Task: estimate the r2SCAN+U+rVV10 shifted to the HSE06 gap result for AuNiRb2Br6 [I4/mmm].
Answer: refractive index at long wavelengths 2.48, electronic permittivity 6.15, refractive index at 589 nm 2.56, birefringence at long wavelengths 0.474, birefringence at 589 nm 0.425 and onset of direct absorption at 1 per μm 1.50 eV

Task: estimate the r2SCAN+U result for NaMnS2O8 [C2/m].
Answer: electrons per atom (filled shells, Mn 3d) 4.9, band centre from the valence band top (filled shells, Mn 3d) -3.62 eV, electrons per atom (filled shells, S 3p) 1.2, band centre from the valence band top (filled shells, S 3p) -6.59 eV, electrons per atom (filled shells, O 2p) 4.9 and band centre from the valence band top (filled shells, O 2p) -3.40 eV

Q: What does r2SCAN+U give for NiYBaO4 [I4mm]?
A: The mean Bader basin volume (Ba) is 20.8 Å³, the mean Bader basin volume (Y) is 13.0 Å³, the mean Bader basin volume (Ni) is 7.8 Å³ and the mean Bader basin volume (O) is 12.6 Å³.

Q: What does r2SCAN give for Cu4SrSb2 [P4_2/mnm]?
A: The colour CIELAB (L*) is 76, the colour CIELAB (a*) is 2, the colour CIELAB (b*) is 4 and the colour CIELAB (C*) is 4.

Q: What does r2SCAN give for DyYO2CN2 [P3m1]?
A: The volume is 14 Å³ per atom.

Task: estimate the r2SCAN+rVV10 result for SnInTe3 [P-31m].
Answer: nearest neighbours (Sn–Sn) 2.74 Å, nearest neighbours (Sn–Te) 2.75 Å and nearest neighbours (In–Te) 3.03 Å

Q: What does r2SCAN+U shifted to the HSE06 gap give for CrMgP2O7 [P2_1/c]?
A: The refractive index at long wavelengths is 1.62, the electronic permittivity is 2.63, the refractive index at 589 nm is 1.64, the birefringence at long wavelengths is 0.023, the birefringence at 589 nm is 0.024 and the Abbe number is 73.

Task: estimate the r2SCAN+U result for MnSnVF6 [P-31c].
Answer: magnetic moment 0.2 μB per atom

Task: estimate the r2SCAN+rVV10 result for PaAgCsSe4 [P2_1/m].
Answer: nearest neighbours (Ag–Se) 2.51 Å, nearest neighbours (Pa–Se) 2.72 Å and nearest neighbours (Cs–Se) 3.48 Å

Q: What does r2SCAN give for ZnBa [Cmcm]?
A: The nearest neighbours (Zn–Zn) is 2.49 Å and the nearest neighbours (Ba–Zn) is 3.45 Å.

Q: What does r2SCAN shifted to the HSE06 gap give for Sc4O4Se3 [Amm2]?
A: The refractive index at long wavelengths is 3.23, the electronic permittivity is 10.4, the birefringence at long wavelengths is 1.819, the birefringence at 589 nm is 4.873, the onset of direct absorption at 1 per μm is 1.90 eV and the calculated onset above band gap is 0.56 eV.

Task: estimate the r2SCAN+U result for Rb2TlUCl8 [P2/m].
Answer: hole mass (at 5° from [101]) 0.76 m_e and hole mass (at 9° from [10−1]) 10 m_e